Computed values

RPBE gives O diffusion along the coincidence interface of Ru(0001) with TiN(001) (16:11 lattice match, 4.3° rotation, strains of 3.1% and -0.2% in TiN) (remark: the same calculation in r2SCAN missed its lab check; an idealized interface) an Arrhenius activation energy for diffusion along [2-1-10], including any point-defect formation term of 1.63 eV, an Arrhenius activation energy for diffusion along [01-10], including any point-defect formation term of 1.63 eV, an activation energy difference relative to bulk diffusion, along the easiest direction of 0.65 eV and a difference between grain-boundary and bulk activation energies plus segregation energy (lowest-barrier direction) of -1.57 eV.
harmonic transition-state theory on optB88-vdW//rev-vdW-DF2 predicts that the reaction Ta((CH3)3CN)(HN(CH3)2)(NH)* → Ta((CH3)3CN)(NH)* + HN(CH3)2* on N-terminated ε-TaN(10-11) (remark: the same calculation in rev-vdW-DF2 missed its lab check on barriers; the saddle is mainly another motion than the bond's breaking) has a decadic logarithm of the forward rate coefficient in s⁻¹ at 200 °C of -1.0, a decadic logarithm of the forward rate coefficient in s⁻¹ at 300 °C of 1.5, a decadic logarithm of the forward rate coefficient in s⁻¹ at 400 °C of 3.3 and a log10 of the reverse rate coefficient in s⁻¹ per surface site at 300 °C, for unit coverages of the reacting species of 1.6.
r²SCAN on r²SCAN+rVV10 geometries predicts that a C atom (in C2H5S; bonded to 2 H, C and S) of reacted EtSH (split into C2H5S (on C) and H (on C)) on bare diamond(100), with symmetric dimers (2×1) (at a coverage of 0.99/nm²) (remark: other products may be lower) has a net Bader charge of the carbon atom in the ground state of -0.07 e, a final-state partial charge on C from Bader analysis, including the charge of the core hole of -1.07 e and a Bader electrons gained by the adsorbate upon core-hole creation (overestimates the charge transfer) of 0.27.
r²SCAN on HSE06 geometries gives the phosphorus–nitrogen complex (P_{Si}–N_{O}) in tetragonal ZrSiO4 (space group I41/amd, no. 141) (charge -1, spin 1/2, about C1 symmetry, nucleus: O with 1 Si at 1.61 Å and 2 Zr at 2.19 to 2.22 Å, 2.22 Å from the atom with the most spin) (remark: this charge is never the stable one) a site spin magnetisation (Voronoi-cell integration) of 0.031 electrons.
rev-vdW-DF2 gives the band of the antisymmetric Hf-O stretch of O bonded to two Hf (mixed with the bend of OH bonded to two Hf; one mode per cell) at the reacting site after the step O-H* + HfCp2Cl2 → O-Hf(C5H5)2Cl* + HCl on hydroxylated (-111) surface of monoclinic HfO2 with 2.3 terminal OH/nm² and 2.3 bridging OH/nm² (cell area 1.3 nm²) (remark: such values missed their lab check in r2SCAN+rVV10; the product may have lower forms) a harm. freq. of 723 cm^-1.
ωB97M-V//ωB97X-D3(BJ) gives PtF(CH3COCHCOCH3) + e⁻ → PtF + [CH3COCHCOCH3]⁺ (rearranged) + 2 e⁻, gas phase (acac: acetylacetonato) (remark: not checked against measurements; far from the other functionals) a thermochemical threshold E_th(0 K) of 11.89 eV.
rev-vdW-DF2 predicts that an ordered monolayer of the alcohol C10H5F17O (R-OH → RO* + ½ H2, R = 1H,1H,2H,2H-perfluorodecyl) on bare TiN(100) (3.74 molecules per nm², 2 per cell) (remark: this kind of calculation missed its lab check) has a monolayer thickness d between the uppermost atoms of the uncoated substrate and of the molecules, neglecting H of 14.4 Å.
r²SCAN+rVV10 gives an isolated Bi adatom on a 1T-ZrS2 monolayer (remark: this method missed its lab check on barriers; may depend on the cell and k-mesh) a minimum activation energy for surface diffusion by hopping of 0.159 eV.
r2SCAN gives Co segregated to the coincidence interface between Mo(110) and N-terminated wurtzite AlN(000-1) (substituting on the most compressed Mo site, one solute atom per 0.84 nm², matched at 6:5 surface cells, rotated by 19.5°, AlN strained by 1.4% and -0.6%) (remark: not checked against measurements; an idealized interface, with no sites tried inside the AlN) an impurity segregation energy with respect to the substitutional position in bulk Mo (negative = attractive) of -0.54 eV.
HSE06 gives interstitial Ge near the interface of HfO2/SiO2 on Si0.75Ge0.25(001) strained to Si (0.3 Å into the Si0.75Ge0.25 from interface 4, the lower (001) face of Si0.75Ge0.25 against SiO2, bonded to 3 Ge + 2 Si at charge +2, bonded to 1 Ge + 1 H + 1 Si at charge -1, Fermi level at the VBM of Si0.75Ge0.25, against Ge) (remark: one site in one model; the defect moves or rebonds away from this site; not checked against measurements) an E_form(q = 0) of 2.13 eV and an E_form(q = -1) of 3.57 eV.
PBEsol on rescaled r²SCAN geometries gives cleavage along a (111) plane doped with Pt at Ir sites in cubic Ir (space group Fm-3m, no. 225) (Γ_Pt = 3.91 nm⁻² (1 per 4 primitive 2D cells), cell charge q = 0, cleaved between atomic planes spaced by 2.22 Å) (remark: not checked against measurements) a Griffith work of fracture after relaxation (both fracture surfaces together) of 4.98 J m⁻².
HSE06 ΔSCF gives an O atom (bonded to 1 H at 1.02 Å and 1 Si at 1.58 Å with an angle of 109°; bonded to the added H; 1.3 Å into the amorphous SiO2 from the interface at the C face (000-1) of 4H-SiC) at interstitial H (charge -1; 0.5 Å into the amorphous SiO2 from the interface at the C face (000-1) of 4H-SiC) in a stack of nitrided SiO2 layer on the basal faces of 4H-SiC (remark: atoms' shifts narrowly missed their lab check; one small model of the interface; its carriers may lie in a trap of the stack's own; the H stays a proton, with its electrons on the stack's own atoms) an O 1s binding energy shift relative to the average inside the defect-free amorphous SiO2 of -2.39 eV.